PET-OMAD-S (machine-learned potential) predicts that ordered YSc₀.₅Al₀.₅N₂ [R3m, no. 160] has a formation enthalpy of -1.66 eV/atom.
PBEsol predicts that a film with its surfaces parallel to the (100) planes of TiNbO₄ (t_film ≈ 10 Å, surface ∥ parent {110}_tet, S replacing the outermost O) has a DOS near EF (about ±0.2 eV) of 0.521 states/eV per atom, a near-EF spin polarization of 17.71 % and a maximum spin magnetic moment on a single atom of 0.484 Bohr magnetons.
SevenNet-0 (machine-learned potential) gives a bromine-for-selenium substitution (Br_Se) (site 2 of 3) in ordered CdSe₀.₇₅Te₀.₂₅ [Cm, no. 8] (substitution level 1/12) a substitutional energy of -0.25 eV.
PET-OMat-S (machine-learned potential) gives neutral antisite silicon on the tin sublattice (Si_Sn) (next to 2 Si and 2 Sn) in ordered Sn₀.₃₇₅Si₀.₆₂₅ [P1, no. 1] (Si-rich limit, 32-atom supercell) a formation energy E_f of 0.09 eV.